Computed values

We ran r2SCAN+rVV10 on Cu2AlTe3 (Cc, No. 9) and found that its density of states at the Fermi level is 0.43 per eV per atom.
When Hf2InN (R3m, No. 160) is calculated with r2SCAN, the density of states at the Fermi level is 0.34 per eV per atom.
When BaLa3Ru (C2/m) is calculated with r2SCAN, the density of states at the Fermi level is 1.23 per eV per atom.
We ran r2SCAN on SrMg3Ga2 (Immm, No. 71) and found that its density of states at the Fermi level is 0.31 per eV per atom.
We ran r2SCAN on Rb3Li2GaF9 (P-3m1, No. 164) and found that its density of states at the Fermi level is 0.23 per eV per atom.
When Ti3IrGa2 (P4/mmm, No. 123) is calculated with r2SCAN, the density of states at the Fermi level is 0.69 per eV per atom.
We ran r2SCAN+rVV10 on Rb2Cd3SnP4 (Cm, No. 8) and found that its density of states at the Fermi level is 0.036 per eV per atom.
When GdPd (Cmcm, No. 63) is calculated with r2SCAN, the density of states at the Fermi level is 0.66 per eV per atom.
We ran r2SCAN on ZrPt2 (I4/mmm) and found that its density of states at the Fermi level is 0.50 per eV per atom.
We ran r2SCAN on BaNiCuZn (R3m, No. 160) and found that its density of states at the Fermi level is 0.51 per eV per atom.
When SrAg2Zn10 (Fmmm, No. 69) is calculated with r2SCAN, the density of states at the Fermi level is 0.37 per eV per atom.
When La3Pd8Au (R3m, No. 160) is calculated with r2SCAN, the density of states at the Fermi level is 0.30 per eV per atom.